Simulation summary

Calculations on tetragonal P42/nmc ZrO₂ co-doped with V on 3.12% of cation sites and N on 1.56% of anion sites (stress-free, one quasi-random Zr31VO63N cell) with r2SCAN+rVV10 yield a mean qB(V) of 2.21 e, a mean qB(Zr) of 2.70 e, a mean qB(O) of -1.34 e and a mean qB(N) of -1.35 e.